Calculated properties

- cubic KRb2Bi (space group F-43m): r2SCAN (remark: doubtful: the cell and its end members may not have kept one structure) energy of mixing from Rb3Bi and K3Bi in the Fm-3m structure -8.647 meV/atom
- cubic K2RbBi (space group Fm-3m): PET-MAD-S 1.6 (machine-learned potential) (remark: doubtful: the cell and its end members may not have kept one structure) energy of mixing from Rb3Bi and K3Bi in the Fm-3m structure -21.72 meV/atom